First-principles data

Within r2SCAN+rVV10, YCu2Sb2O4Se2 in I4/mmm is found to have a N(E$_{F}$) with SOC of 0.18 per eV per atom.

FePt$_{3}$ in I4/mmm, No. 139 was studied in DFT (r2SCAN), where its N(E$_{F}$) with SOC equals 0.73 per eV per atom and its spin-orbit-corrected cohesive energy E$_{coh}$ equals 5.25 eV per atom.

Within DFT (r2SCAN), FePt$_{6}$Ag in P4/mmm, No. 123 is found to have a N(E$_{F}$) with SOC of 0.79 per eV per atom.

MnTa$_{2}$Te$_{4}$ in C2/m, No. 12 was studied in DFT (r2SCAN), where its N(E$_{F}$) with SOC equals 0.33 per eV per atom.

AuZr$_{2}$S$_{4}$ in Fd$\bar{3}$m, No. 227 was studied in DFT (r2SCAN), where its N(E$_{F}$) with SOC equals 0.48 per eV per atom.

TiW in Pbcm, No. 57 was studied in DFT (r2SCAN), where its N(E$_{F}$) with SOC equals 1.21 per eV per atom and its spin-orbit-corrected cohesive energy E$_{coh}$ equals 6.10 eV per atom.

Within DFT (r2SCAN), Ni6GaTe2 in I4mm is found to have a N(E$_{F}$) with SOC of 0.53 per eV per atom.

Sr$_{2}$CeBiO$_{6}$ in P2$_{1}$/c, No. 14 was studied in DFT (r2SCAN), where its N(E$_{F}$) with SOC equals 0.42 per eV per atom.

Within DFT (r2SCAN), Mg$_{3}$Pt$_{4}$In in I4/mmm, No. 139 is found to have a N(E$_{F}$) with SOC of 0.20 per eV per atom.

Sn$_{3}$AsSCl in P2$_{1}$/m, No. 11 was studied in r2SCAN+rVV10, where its N(E$_{F}$) with SOC equals 0.007 per eV per atom.

Sc$_{2}$PtSi in Amm2, No. 38 was studied in DFT (r2SCAN), where its N(E$_{F}$) with SOC equals 0.47 per eV per atom and its spin-orbit-corrected cohesive energy E$_{coh}$ equals 5.54 eV per atom.

SrAu$_{4}$Al$_{2}$ in I4/mmm, No. 139 was studied in DFT (r2SCAN), where its N(E$_{F}$) with SOC equals 0.31 per eV per atom.